DFT results

Formula & Space group & Case & Functional & Remark & Result \\
\hline
TiNiGe$_{2}$O$_{7}$ & P1 & temperature: 300 & r²SCAN+U & without scattering by spins & lattice thermal conductivity along the most conductive direction at 300 K (BTE, r2SCAN+U) 6.42 W/mK; orientation-averaged κ$_{ph}$ at 300 K with all elements monoisotopic (Boltzmann transport, r2SCAN with a Hubbard U correction) 5.29 W/mK; lattice thermal conductivity along the a axis at 300 K from the Boltzmann transport equation with r2SCAN+U 5.00 W/mK; lattice contribution to the thermal conductivity along b at 300 K (Peierls–Boltzmann equation, r2SCAN with a Hubbard U correction) 5.36 W/mK; phonon thermal conductivity in the c direction at 300 K from the BTE with r2SCAN+U force constants 5.65 W/mK \\
W$_{2}$Ga$_{3}$Ag$_{3}$O$_{12}$ & Ia$\bar{3}$d & temperature: 300 & r²SCAN+U & - & lattice thermal conductivity along the most conductive direction at 300 K (BTE, r2SCAN+U) 1.64 W/mK; orientation-averaged κ$_{ph}$ at 300 K with all elements monoisotopic (Boltzmann transport, r2SCAN with a Hubbard U correction) 1.73 W/mK; four-phonon contribution to the total scattering rate of heat-carrying phonons at 300 K (BTE, r2SCAN+U) 14.6 %; phonon mean free path at 50% cumulative lattice thermal conductivity at 300 K (BTE, r2SCAN+U) 17.2 nm; lattice thermal conductivity along the a axis at 300 K from the Boltzmann transport equation with r2SCAN+U 1.64 W/mK; lattice contribution to the thermal conductivity along b at 300 K (Peierls–Boltzmann equation, r2SCAN with a Hubbard U correction) 1.64 W/mK \\
KMn2FeO6 & P-31m & temperature: 300 & r²SCAN+U & without scattering by spins & lattice thermal conductivity along the most conductive direction at 300 K (BTE, r2SCAN+U) 9.37 W/mK; orientation-averaged κ$_{ph}$ at 300 K with all elements monoisotopic (Boltzmann transport, r2SCAN with a Hubbard U correction) 6.70 W/mK; lattice thermal conductivity along the a axis at 300 K from the Boltzmann transport equation with r2SCAN+U 9.37 W/mK; lattice contribution to the thermal conductivity along b at 300 K (Peierls–Boltzmann equation, r2SCAN with a Hubbard U correction) 9.37 W/mK; phonon thermal conductivity in the c direction at 300 K from the BTE with r2SCAN+U force constants 1.27 W/mK \\
strontium nickelate (SrNiO$_{3}$) & C2/m & temperature: 300 & r²SCAN+U+rVV10 & - & lattice thermal conductivity along the most conductive direction at 300 K (BTE, r2SCAN+U) 3.57 W/mK; orientation-averaged κ$_{ph}$ at 300 K with all elements monoisotopic (Boltzmann transport, r2SCAN with a Hubbard U correction) 2.94 W/mK; four-phonon contribution to the total scattering rate of heat-carrying phonons at 300 K (BTE, r2SCAN+U) 14.1 %; phonon mean free path at 50% cumulative lattice thermal conductivity at 300 K (BTE, r2SCAN+U) 18.9 nm; lattice thermal conductivity along the a axis at 300 K from the Boltzmann transport equation with r2SCAN+U 2.68 W/mK; lattice contribution to the thermal conductivity along b at 300 K (Peierls–Boltzmann equation, r2SCAN with a Hubbard U correction) 2.55 W/mK \\
CuBe4O4F & P-3m1 & temperature: 300, grain: 20 & r²SCAN+U & - & lattice thermal conductivity along the most conductive direction at 300 K (BTE, r2SCAN+U) 138.65 W/mK; orientation-averaged κ$_{ph}$ at 300 K with all elements monoisotopic (Boltzmann transport, r2SCAN with a Hubbard U correction) 109.90 W/mK; four-phonon contribution to the total scattering rate of heat-carrying phonons at 300 K (BTE, r2SCAN+U) 6.6 %; phonon mean free path at 50% cumulative lattice thermal conductivity at 300 K (BTE, r2SCAN+U) 58.2 nm; lattice thermal conductivity along the a axis at 300 K from the Boltzmann transport equation with r2SCAN+U 138.65 W/mK; lattice contribution to the thermal conductivity along b at 300 K (Peierls–Boltzmann equation, r2SCAN with a Hubbard U correction) 138.65 W/mK \\
Cu2MoO4 & C2/c & temperature: 300 & r²SCAN+U & - & lattice thermal conductivity along the most conductive direction at 300 K (BTE, r2SCAN+U) 7.38 W/mK; orientation-averaged κ$_{ph}$ at 300 K with all elements monoisotopic (Boltzmann transport, r2SCAN with a Hubbard U correction) 3.69 W/mK; four-phonon contribution to the total scattering rate of heat-carrying phonons at 300 K (BTE, r2SCAN+U) 23.5 %; phonon mean free path at 50% cumulative lattice thermal conductivity at 300 K (BTE, r2SCAN+U) 16.4 nm; lattice thermal conductivity along the a axis at 300 K from the Boltzmann transport equation with r2SCAN+U 6.83 W/mK; lattice contribution to the thermal conductivity along b at 300 K (Peierls–Boltzmann equation, r2SCAN with a Hubbard U correction) 1.37 W/mK \\
Li3Lu3Mo2O12 & Ia-3d & temperature: 300 & r²SCAN+U & - & lattice thermal conductivity along the most conductive direction at 300 K (BTE, r2SCAN+U) 1.61 W/mK; orientation-averaged κ$_{ph}$ at 300 K with all elements monoisotopic (Boltzmann transport, r2SCAN with a Hubbard U correction) 1.67 W/mK; four-phonon contribution to the total scattering rate of heat-carrying phonons at 300 K (BTE, r2SCAN+U) 11.2 %; phonon mean free path at 50% cumulative lattice thermal conductivity at 300 K (BTE, r2SCAN+U) 9.4 nm; lattice thermal conductivity along the a axis at 300 K from the Boltzmann transport equation with r2SCAN+U 1.61 W/mK; lattice contribution to the thermal conductivity along b at 300 K (Peierls–Boltzmann equation, r2SCAN with a Hubbard U correction) 1.61 W/mK \\
VMnF$_{4}$ & P2/m & temperature: 300 & r²SCAN+U & without scattering by spins & lattice thermal conductivity along the most conductive direction at 300 K (BTE, r2SCAN+U) 8.93 W/mK; orientation-averaged κ$_{ph}$ at 300 K with all elements monoisotopic (Boltzmann transport, r2SCAN with a Hubbard U correction) 5.58 W/mK; lattice thermal conductivity along the a axis at 300 K from the Boltzmann transport equation with r2SCAN+U 3.85 W/mK; lattice contribution to the thermal conductivity along b at 300 K (Peierls–Boltzmann equation, r2SCAN with a Hubbard U correction) 8.93 W/mK; phonon thermal conductivity in the c direction at 300 K from the BTE with r2SCAN+U force constants 4.11 W/mK \\